First-principles data

[r²SCAN] rutile MgF2 (P42/mnm), silicon at an interstitial site (Si_i) (remark: the spin is unsure; a lower state may be missing; the guest may have taken a host atom's site): unpaired-spin count for q = +2 = 0.0
[PBEsol ΔSCF on r²SCAN+rVV10 geometries] gaseous pentamethoxotantalum (Ta(OMe)5), Ta atom (bonded to 5 O), free molecule (remark: its lab check passed, but lacked some of these elements; its calibration, in a metal, may not carry over; less sure for a transition metal in a compound): EB(Ta 4f7/2) (E_vac = 0, calibrated to one experimental line) = 30.85 eV
[scalar-relativistic r²SCAN] isolated system of one neutral carbon atom and one neutral tellurium atom, for the lowest state found, signed by the polarity of the tellurium end: electric dipole moment μ(r = 0.15 Å) = -1.57 D, electric dipole moment μ(r = 0.2 Å) = -1.41 D, electric dipole moment μ(r = 0.25 Å) = -1.70 D, electric dipole moment μ(r = 0.3 Å) = -2.07 D, electric dipole moment μ(r = 0.35 Å) = -2.78 D, electric dipole moment μ(r = 0.4 Å) = -3.80 D
[optB88-vdW//rev-vdW-DF2] SiH2N(C(CH3)(NCH3))(CH3) surface species on copper (111) (remark: the same calculation in rev-vdW-DF2 missed its lab check): E_form using CH4, NH3, SiH4 and H2 gases as references = 2.82 eV
[transition-state theory on HSE06-D3(BJ)//r²SCAN+rVV10] a-HfO2 with an OH site density of 6.7 sites/nm², reaction O-H* + Ru(C6H6)(chd) → O-Ru(chd)(C6H6·H)* (Ru(C6H6)(chd) = (benzene)(1,3-cyclohexadiene)ruthenium), 1.19 nm² surface unit cell, gas-phase pressure of 10 Pa (remark: r2SCAN+rVV10 missed its lab check on sticking probabilities; a lower path may exist; one patch of a glass that a learned potential made; the product can fall back, so it assumes a further step that takes 1 s; with estimated vibrations): log₁₀ of the net reaction rate per surface site (s⁻¹) at 150 °C, side reactions ignored = -17.1, log₁₀ of the net reaction rate per surface site (s⁻¹) at 250 °C, side reactions ignored = -14.3, log₁₀ of the net reaction rate per surface site (s⁻¹) at 350 °C, side reactions ignored = -14.2, log₁₀ of the net reaction rate per surface site (s⁻¹) at 450 °C, side reactions ignored = -14.3
[ωB97M-V//r²SCAN+rVV10] CpH adsorbed on α-cristobalite SiO2(101) with 4.9 single silanols per nm², molecular adsorbate, areal density 0.61 nm⁻² (remark: the same calculation in r2SCAN+rVV10 missed its lab check): ΔE_ads (negative means binding) = -0.55 eV
[r²SCAN] cubic HfN (Fm-3m), O bound to the N vacancy (remark: not checked against measurements): base-10 logarithm of the number of vacancies per host atom needed to bind half of the oxygen atoms at 100 °C = -47.3, base-10 logarithm of the number of vacancies per host atom needed to bind half of the oxygen atoms at 400 °C = -26.6, base-10 logarithm of the number of vacancies per host atom needed to bind half of the oxygen atoms at 800 °C = -17.0
[rev-vdW-DF2 on r²SCAN+rVV10 geometries] one Kr atom on free-standing monolayer h-BN with a six-atom hole (one ring) whose 6 rim atoms each carry one H (remark: r2SCAN+rVV10 missed its lab check on the few such cases measured): energy of physisorption (negative if energetically favourable) = -0.121 eV
[r²SCAN] a-InGaZnO4 (cooling rate 3 K/ps), O atom (bonded to 1 In, 1 Ga and 2 Zn; 3.88 Å from the defect) at interstitial H (charge +1; as a hydroxyl; nearest metals Zn at 2.4 Å, Zn at 2.5 Å, In at 2.7 Å, Ga at 2.7 Å and Zn at 2.8 Å) (remark: not checked against measurements; a learned potential made the glass; includes a lasting rearrangement of the glass; without the cell's charged background, about 0.2 eV higher per unit of positive charge; with the core hole its sign may differ): O 1s XPS binding energy shift (initial-state approximation) referenced to the mean of all O sites in the defect-free film = 0.80 eV, O 1s binding energy shift in the initial-state approximation, relative to the same atom without the defect = 0.00 eV
[transition-state theory on r²SCAN+rVV10] β-Si3N4(0001) with mixed OH/NH termination (6.0 and 6.0 groups per nm², respectively), bis(cyclopentadienyl)dimethylhafnium adsorbed, slab cell with a surface area of 1.50 nm² (remark: not checked against measurements; the slab has a lower form): Arrhenius activation energy for molecular desorption (250 °C) = 0.58 eV, log10 of the frequency factor for molecular desorption in s⁻¹ at 250 °C = 17.6, log10 of the molecular desorption rate constant in s⁻¹ at 150 °C = 10.7, log10 of the molecular desorption rate constant in s⁻¹ at 250 °C = 12.1, log10 of the molecular desorption rate constant in s⁻¹ at 350 °C = 12.9
[r²SCAN+rVV10] HF-adsorbed anatase TiO2(101) (1.7 HF/nm², initially bare), removal of one surface atom as H2O(g), A = 1.16 nm² per surface cell (remark: not checked against measurements; an upper bound): lowest-energy removal cost among the sites examined, any ligands taken off the surface = 1.70 eV
[r²SCAN on r²SCAN+rVV10 geometries] pristine tungsten (110) substrate, Cl atom (bonded to 3 W of the surface) of reacted TaCl5 (split into Cl4Ta (on W) and Cl (on W)), adsorbate coverage of 0.88 per nm² (remark: other products may be lower): ground-state Bader charge of Cl = -0.62 e, Cl Bader charge (core-hole state, incl. hole charge) = -0.11 e, Bader electrons gained by the adsorbate upon core-hole creation (overestimates the charge transfer) = 0.56
[ωB97M-V//ωB97X-D3(BJ)] gaseous Mo(NtBu)2(NH2)2, name: diamidobis(tert-butylimido)molybdenum: N 2p component of the MO emptied upon vertical ionization = 88 %, C 2p component of the MO emptied upon vertical ionization = 5 %, RMS radius of the vertically ionized orbital = 2.3 Å
[PBEsol on r²SCAN+rVV10 geometries] substitutional F on the O site at the 180° domain wall lying in the (100) plane of tetragonal PbTiO3, a, b lattice-matched to SrTiO3, defect charge +1 e, position (0.5, 0, 0.5) in fractions of the non-polar parent unit cell, 1 defect/65 Å² of domain wall, wall constrained to stay flat while moving (remark: not checked against measurements): activation energy for motion of an equal area of pristine domain wall = 0.317 eV
[RPBE//rev-vdW-DF2] reaction RuOF4(g) + 3 CH3OH(g) → Ru(s) + 2 CF2O(g) + CO2(g) + 6 H2(g) (remark: this method missed its lab check, putting depositions too far uphill): electronic energy of reaction = -0.45 eV, reaction free energy at 200 °C with each gas at 1 bar = -4.24 eV, reaction free energy at 300 °C with each gas at 1 bar = -4.79 eV, reaction free energy at 400 °C with each gas at 1 bar = -5.35 eV
[r²SCAN] hexagonal NbB2 (P6/mmm), ruthenium substituting for boron (Ru_B) (remark: not checked against measurements; the ideal crystal is unstable in this method): heat of solution of ruthenium (references: bulk Ru and bulk B) = 2.59 eV
[r²SCAN+rVV10] H-terminated Si(111) with one H per top-layer Si atom, etch step (*Si)GeI3 + HF(g) → *SiH + GeI3F(g) (HF breaking the last Ge-Si back bond), A = 1.15 nm² per surface cell: germanium-fluorine distance in the transition-state geometry, for the bond that forms = 2.01 Å, silicon-hydrogen distance in the transition-state geometry, for the bond that forms = 1.73 Å, interatomic F-H distance in the activated complex (bond cleaved by the reaction) = 1.31 Å, interatomic Ge-Si distance in the activated complex (bond cleaved by the reaction) = 3.02 Å, lower limit of the imaginary vibrational frequency at the transition state = 1080 cm⁻¹
[HSE06] α-As2Se3, magnesium substituting for arsenic (Mg_As), occupying 4e with 3 Se neighbours at an average 2.42 Å (remark: a charge may not be stable; not checked against measurements): ε(3+/+) − Ev = 0.13 eV, Ec − ε(3+/+) = 1.93 eV
[r²SCAN+rVV10] wurtzite GaN with Y on 8.33% of the cation sites, (0001) film at -2% biaxial strain, one quasi-random Ga44Y4N48 cell (remark: not checked against measurements): cell length a = 3.167 Å, c-axis lattice parameter = 5.280 Å
[HSE06] 2H-MoSe2 (P63/mmc), tantalum at an interstitial site (Ta_i) (remark: a lower state may be missing; spin-orbit coupling matters here, and is left out; less sure for a partly filled d or f shell; a charge may not be stable; this method missed its lab check): ε(3+/2+) − Ev = 0.17 eV, Ec − ε(3+/2+) = 1.25 eV
[rev-vdW-DF2] Ti(N(CH3)2)2Cp adsorbed on Al-terminated γ-TiAl(110): shortest interfacial Ti–Al bond, adsorbate Ti to surface Al = 2.97 Å, shortest titanium-titanium bond from adsorbate to surface = 3.05 Å, shortest interfacial N–Al bond, adsorbate N to surface Al = 1.96 Å, longest Ti-N bond length in the adsorbate = 2.30 Å, longest C-N bond length in the adsorbate = 1.48 Å, longest Ti-C bond length in the adsorbate = 2.43 Å
[r²SCAN+rVV10] Si40C44H60 model of a-SiC:H at 42 at% H, reaction Si-C + H2O → Si-OH + H-C of one molecule with one Si-C bond, at a representative 1.9 Å Si–C bond, with the attacked Si coordinated by 4 C, and the leaving C by 2 H and 2 Si at 106°, 108° and 109° to that bond (remark: barely checked against measurements; the glass is a bond-switching model; probably about 0.2 eV too low, to judge by coupled cluster on molecules): TS energy (relative to the isolated molecule and bare glass) = 2.78 eV, Ea (from the molecule's lowest state next to the bond) = 3.07 eV
[RPBE//r²SCAN+rVV10] bare Mo(110), reaction MoCp2H2 → C10H11Mo* + H* (by C-H scission; MoCp2H2 = bis(cyclopentadienyl)dihydridomolybdenum), 1.12 nm² cell (remark: r2SCAN+rVV10 missed its lab check on barriers): transition-state level, with the zero of energy at the separated reactants = -0.66 eV
[ωB97M(2)//PBE0-D3(BJ)] gas-phase reaction BiH2(NCO) → BiH + HNCO (remark: not checked against measurements; spin-orbit coupling is treated only roughly): ΔrH(298 K) = 23.6 kJ mol⁻¹